Computed values

Task: estimate the PBEsol+DMFT result for tetragonal CrPt2Zn [P4/mmm].
Answer: maximum long-time d-shell magnetic moment in the paramagnetic phase 3.685 Bohr magnetons and max. instantaneous d moment 3.887 Bohr magnetons

Task: estimate the SevenNet-0 (machine-learned potential) result for monoclinic BAl3As2P2 [Pm].
Answer: lowest optical phonon frequency at Γ (imaginary shown as negative) 77.83 cm⁻¹

Task: estimate the rev-vdW-DF2 result for AsN9 [R-3].
Answer: V/N 15 Å³ per atom

Task: estimate the DFT (r2SCAN) result for hexagonal Ti3Co3GeSi2 [P-6].
Answer: unit-cell parameter a 6.037 Å, c lattice constant 3.695 Å, density 6.396 g/cm^3, ⟨d_NN⟩ 2.404 Å, shortest Si–neighbor distance in the first coordination shell 2.313 Å and maximum distance from Si to its first-shell neighbors 2.602 Å